Simulation summary

Crystal; System; Functional; Remark; Result
amorphous Ga-Zn oxide (Ga:Zn = 5:1); O atom (neighbours Ga at 1.80 Å (which has 4 O), Zn at 1.92 Å (4 O), Ga at 1.93 Å (5 O)), defect-free, quenched sample 6, 1 eV broadening, energy scale calibrated to ZnO's measured peak; r²SCAN with half a core hole; "such values missed their lab check; a learned potential made the glass"; "onset of the O K-edge absorption (where the cross-section reaches 0.25 Mb) 532.89 eV; centroid of the O K-edge absorption (over 528 to 548 eV) 539.47 eV; peak energy of the O K-edge absorption (1st of 2 peaks) 536.8 eV; peak energy of the O K-edge absorption (2nd of 2 peaks) 543.7 eV"
a free-standing (001) film of 3 cation layers cut from polar orthorhombic (Pca21) ZrO2; polar axis c, bare; one-shot HSE06 on r²SCAN+rVV10 orbitals and geometries; "not checked against measurements; it may have no barrier to the lower form; only metastable; the k-mesh can miss a band edge"; "electron affinity (from the bulk band edge, polarization's positive face) 1.43 eV; electron affinity (from the bulk band edge, polarization's negative face) 3.68 eV"
O vacancy with added 2 H near the interface of SiO2 on Si0.75Ge0.25(001) strained to Si; distance from interface 1 into the Si₀.₇₅Ge₀.₂₅: 0.3 Å; TASK; "one site in one model; one charge is only metastable; the same calculation in HSE06 missed its lab check"; "transition level above valence band of Si0.75Ge0.25 (+2/0) -1.16 eV; transition level above valence band of Si0.75Ge0.25 (+1/0) -2.64 eV"
Ruddlesden-Popper phase Sr₄Sn₃O₁₀; stress-free P21/c crystal, undistorted RP cell directions, a no longer than b; LDA; "not checked against measurements; the Ruddlesden-Popper cell can't hold tilts that may lower it"; "mean bond angle at the anions that join octahedra 157.1 degrees; largest deviation of a cell angle from 90° 0.4 degrees"